CuScCr2Se6 (space group #146), using the CuAlCr2Se6 cell parameters by HSE06 hybrid DFT -> theoretical band gap E_g 0.0 eV
GeSnS3Se (space group #156), -3% equibiaxial strain in (0001) by r2SCAN+rVV10 -> theoretical band gap E_g 0.0 eV
B3 AlAs, uniaxial strain ε = +1.2% along [001] by PBE0@PBE -> theoretical band gap E_g 2.7 eV; vs experiment: unstrained AlAs (F-43m): band gap 2.16 eV (298 K)
HfTiW2Si4 (space group #25) by PW91 -> theoretical band gap E_g 0.0 eV
w-BN (space group #186), +3% equibiaxial strain in (0001) by HSEsol -> theoretical band gap E_g 6.6 eV; vs experiment: unstrained BN (hexagonal, P63/mmc): band gap 5.95 eV (single crystal, direct)
FeCoNi2 (space group #166), biaxially strained by -1.5% in the (0001) plane, cell otherwise fixed by DFT (PBEsol) -> theoretical band gap E_g 0.0 eV
zinc-blende GaSb (space group #216), +1% equibiaxial strain in (001) by DFT (PBE) -> theoretical band gap E_g 0.0 eV; vs experiment: unstrained GaSb (F-43m): band gap 0.67 eV (direct)
t-HfO2, -3% equibiaxial strain in (001) by HSE06@PBE -> theoretical band gap E_g 6.4 eV; vs experiment: unstrained HfO2 (monoclinic, P21/c): band gap 5.7 eV